Simulation summary

structurally distorted (100)-oriented cubic TaN with a bare surface, surface Ta atom (bonded to 5 N, and to Cl of the adsorbate; 0.5 Å below the adsorbate-free surface's top heavy atom) beside adsorbed atomic Cl, adsorbate coverage of 0.65 per nm²
functional: PBEsol ΔSCF on r2SCAN+rVV10 geometries
remark: its lab check passed, but had no case like this; the thin slab distorts; the surface is metastable, as it has a lower form; the slab is probably too thin, so it may be 0.4 eV off
core-level Ta 4f7/2 binding-energy shift (relative to the substrate's own line): -0.04 eV